Calculated properties

Task: estimate the r2SCAN+rVV10 result for ReLu4Te2 (R-3m, rhombohedral).
Answer: magnetic moment 0.1 μB/atom